Calculated properties

compound & space group & case & method & remark & result \\
\hline
gas-phase ligand-exchange reaction TaBr$_{5}$ + Si$_{2}$H$_{6}$ → TaHBr$_{4}$ + SiH$_{3}$SiH$_{2}$Br & - & - & ωB97X-D3(BJ) & - & Ta–Br bond distance (reacting bond, first reactant) 2.46 Å; BO_Mayer(Ta–Br) of the reacting bond in reactant 1 1.15; Hirshfeld charge q_Ta in reactant 1 0.48 e; r(Si-H) for the reacting bond of reactant 2 1.49 Å; Si-H Mayer BO (reacting bond, reactant 2) 0.95; q$_{Hirshfeld}$(Si) at the reaction site in reactant 2 0.2 e \\
CCN adsorbate on Rh(211) & - & - & r2SCAN+rVV10//rev-vdW-DF2 & the same calculation in rev-vdW-DF2 missed its lab check; the slab's lower magnetic state isn't used & formation energy referenced to gas-phase CH$_{4}$, NH$_{3}$ and H$_{2}$ 3.50 eV \\
pristine am-InGaZnO$_{4}$ surface & - & Ga atom (bonded to 3 Cl, and to 2 O of the surface) of intact adsorbed GaCl3, coverage 0.86 per nm² & HSE06 ΔSCF on r2SCAN+rVV10 geometries & its lab check passed, but had no case like this; one small patch, and a learned potential made the glass; partly dissociated, with a bond stretched by over 18% & gallium 2p3/2 core-electron binding energy shift (ΔCEBE) from the same level in the substrate 1.02 eV \\
an adatom of K on free-standing monolayer 1T-PtSe2 & - & - & HSE06 & such sites, shapes and spins missed their lab check & vertical distance of K above the outermost atomic plane, charge 0 2.53 Å; net Bader charge of K in the 0 charge state 0.87 e; net magnetic moment from spin at q = -1 0.0 μB; nearest-neighbor distance of the K atom (to Se) in the -1 charge state 3.22 Å; vertical distance of K above the outermost atomic plane, charge -1 2.47 Å; net Bader charge of K in the -1 charge state 0.82 e \\
the reaction CH2CHCHCH2* → CH2CHCHCH* + H* on Ru(10-11) & - & - & rev-vdW-DF2 & this method missed its lab check & activation barrier relative to the adsorbed reactant 0.30 eV; transition-state energy relative to the gas-phase reactant -2.45 eV \\
polar orthorhombic (Pca21) ZrO2 with Sr on 6.25% of the cation sites and compensating vacancies on 3.12% of the O sites & - & (111) film at -2% biaxial strain, one quasi-random Zr30Sr2O62 cell, single domain, axis 1 the long one and 3 along the polarization as counted from fluorite & r2SCAN+rVV10 & not checked against measurements & stiffness coefficient C11 366 GPa; stiffness coefficient C22 354 GPa; stiffness coefficient C33 355 GPa; stiffness coefficient C23 123 GPa; stiffness coefficient C13 129 GPa; stiffness coefficient C12 158 GPa \\
zinc-blende silicon carbide & - & Nb$_{C}$, charge +3, Nb relaxed off the site, like an interstitial beside a vacancy, no free-carrier scattering & HSE06 (partly with r2SCAN force constants) + T-matrix and Boltzmann transport & the same calculation in r2SCAN missed its lab check on dopants that give free carriers; the defect's scattering is probably a little low; may not be converged in the phonon mesh & defect concentration for a 10% reduction in lattice thermal conductivity at 300 K 1.2e+18 per cm³; defect concentration for a 50% reduction in lattice thermal conductivity at 300 K 2.4e+19 per cm³ \\
tungsten & Im-3m, No. 229 & freestanding 0.67 nm thick membrane with (110) surface orientation, made, 3 atomic layers, with 7 H atoms/nm² adsorbed in an ordered layer on the top face, 300 K, current along [1-1-1] & r2SCAN & not checked against measurements & ballistic conductance per unit width for a Fermi level shift of -0.2 eV 9.97 G₀/nm; ballistic conductance per unit width for a Fermi level shift of -0.1 eV 9.19 G₀/nm; ballistic conductance per unit width for a Fermi level shift of +0.1 eV 10.1 G₀/nm; ballistic conductance per unit width for a Fermi level shift of +0.2 eV 10.7 G₀/nm \\
gas-phase dissociation GeCl(OMe) → GeCl + OCH3 & - & - & CCSD(T)//ωB97X-D3(BJ) & not checked against measurements & bond dissociation energy (BDE) at 0 K 4.00 eV \\
baddeleyite-type hafnium oxide & - & nearest-neighbor H$_{i}$–O$_{i}$ pair, charge +1, on the O site with 3 Hf at 2.04 to 2.14 Å, atom: O with 1 O at 1.50 Å and 3 Hf at 2.20 to 2.21 Å, bonded to the defect's own O & r2SCAN & - & QTAIM atomic charge of O in the ground state -0.71 e; O Bader charge variation ΔQ with respect to the perfect lattice 0.58 e \\
Ge-substituted Pca2₁ Hf$_{0.5}$Zr$_{0.5}$O$_{2}$, 9.38% of cation sites & - & stress-free, one quasi-random Zr15Hf14Ge3O64 cell & PBEsol & not checked against measurements & calculated E$_{gap}$ (counting any defect levels) 3.83 eV \\
zirconium nitride & Fm-3m, No. 225 & in shear on (111) along [11-2], other stresses relaxed & r2SCAN & - & E$_{strain}$ at shear strain γ = 1.4% 1.3 meV per atom; E$_{strain}$ at shear strain γ = 3.5% 8.0 meV per atom; E$_{strain}$ at shear strain γ = 7% 32.4 meV per atom; E$_{strain}$ at shear strain γ = 10.5% 72.6 meV per atom; E$_{strain}$ at shear strain γ = 14% 127.4 meV per atom; E$_{strain}$ at shear strain γ = 17.5% 194.6 meV per atom \\
regular Si-Si bond site in the near-interface region of SiO$_{2}$ on (001)-oriented Si$_{0.75}$Ge$_{0.25}$ pseudomorphically strained to Si & - & 1.6 Å into the Si0.75Ge0.25 from interface 1, total charge 0, reaction: among the atoms of Si-Si + H2O, a step that breaks Si-Si and O-H and forms Si-O, Si-H and Si-O & RPBE & one path at one site in one model; not checked against measurements & reaction energy (negative = exothermic) 0.42 eV \\
gaseous HfF4(SMe2) & - & - & PBE0-D3(BJ) & - & dipole moment of the molecule, μ 5.15 D; HOMO eigenvalue -8.01 eV; calculated H-L gap 7.49 eV; zero-point energy (ZPE) 224.6 kJ/mol; S°(298 K) 468 J/(mol K); strongest infrared absorption peak, harmonic wavenumber 624 1/cm \\
vacancy of Hf beside a vacancy of S in free-standing monolayer 1T-HfS2 & - & - & dielectric-dependent range-separated hybrid r2SCAN & one charge is never the lowest in HSE06 (negative U); such values missed their lab check & charge-state transition level (−1/0) referenced to the VBM 2.25 eV; charge-state transition level (−1/0) under the CBM 0.80 eV; ε(0/-1) − E$_{vac}$ -5.24 eV; charge-state transition level (−2/−1) referenced to the VBM 1.73 eV; charge-state transition level (−2/−1) under the CBM 1.32 eV; ε(-1/-2) − E$_{vac}$ -5.76 eV \\
SiO2 on Si0.5Ge0.5(001) strained to Si & - & Si dangling bond (backed by two Si and one Ge, a centre of the Pb family) near the interface, 0.9 Å into the Si0.5Ge0.5 from interface 1, total charge 0, reaction: Si• + H2 → Si-H + H & HSE06 + transition-state theory with a kT/h prefactor & one path at one site in one model; the released atom ends up bonded, not free; the reactants have a lower arrangement; this method missed its lab check & log10 k$_{f}$ (k$_{f}$ in s⁻¹, ZPE-corrected) at 125 °C 0.3; log10 k$_{f}$ (k$_{f}$ in s⁻¹, ZPE-corrected) at 400 °C 5.7 \\